DFT results

When GdYCu$_2$O$_4$ [P$\bar{3}$m1, #164] (temperature: 300) is calculated with DFT-r2SCAN, the 4ph scattering rate Γ$_{4ph}$ normalised by the total rate for heat-carrying modes at 300 K (BTE with r2SCAN force constants) is 12.8 % and the phonon mean free path at 50% cumulative lattice thermal conductivity at 300 K (BTE, r2SCAN) is 149.1 nm.
When delafossite copper aluminum oxide [R$\bar{3}$m, #166] (temperature: 300) is calculated with DFT-r2SCAN, the 4ph scattering rate Γ$_{4ph}$ normalised by the total rate for heat-carrying modes at 300 K (BTE with r2SCAN force constants) is 9.5 % and the phonon mean free path at 50% cumulative lattice thermal conductivity at 300 K (BTE, r2SCAN) is 81.3 nm.
When Cr$_4$Ga [R$\bar{3}$m, #166] (temperature: 300) is calculated with DFT-r2SCAN, the 4ph scattering rate Γ$_{4ph}$ normalised by the total rate for heat-carrying modes at 300 K (BTE with r2SCAN force constants) is 6.0 % and the phonon mean free path at 50% cumulative lattice thermal conductivity at 300 K (BTE, r2SCAN) is 42.2 nm.
When Cd4Zn3Be13Te20 [P-4m2] (temperature: 300) is calculated with r2SCAN+rVV10, the 4ph scattering rate Γ$_{4ph}$ normalised by the total rate for heat-carrying modes at 300 K (BTE with r2SCAN force constants) is 12.8 % and the phonon mean free path at 50% cumulative lattice thermal conductivity at 300 K (BTE, r2SCAN) is 46.6 nm.
We ran DFT-r2SCAN on ZrTiRu$_4$Sn$_2$ [P4/mmm, #123] (temperature: 300) and found that its 4ph scattering rate Γ$_{4ph}$ normalised by the total rate for heat-carrying modes at 300 K (BTE with r2SCAN force constants) is 6.0 % and its phonon mean free path at 50% cumulative lattice thermal conductivity at 300 K (BTE, r2SCAN) is 37.6 nm.
When K$_3$NaMg$_2$Si$_2$O$_8$ [Pca2$_1$, #29] (temperature: 300) is calculated with r2SCAN+rVV10, the 4ph scattering rate Γ$_{4ph}$ normalised by the total rate for heat-carrying modes at 300 K (BTE with r2SCAN force constants) is 32.0 % and the phonon mean free path at 50% cumulative lattice thermal conductivity at 300 K (BTE, r2SCAN) is 0.8 nm.
We ran r2SCAN+rVV10 on Ru$_2$VIn [Fm$\bar{3}$m, #225] (temperature: 300) and found that its 4ph scattering rate Γ$_{4ph}$ normalised by the total rate for heat-carrying modes at 300 K (BTE with r2SCAN force constants) is 4.0 %, its phonon mean free path at 50% cumulative lattice thermal conductivity at 300 K (BTE, r2SCAN) is 32.7 nm and its relative increase in κ$_{ph}$ at T = 300 K with all elements monoisotopic (r²SCAN including dispersion forces) is 3.6 %.
We ran DFT-r2SCAN on AlCrP$_2$O$_2$N$_4$ [Cm, #8] (temperature: 300, grain: 20) and found that its 4ph scattering rate Γ$_{4ph}$ normalised by the total rate for heat-carrying modes at 300 K (BTE with r2SCAN force constants) is 2.1 % and its phonon mean free path at 50% cumulative lattice thermal conductivity at 300 K (BTE, r2SCAN) is 150.6 nm.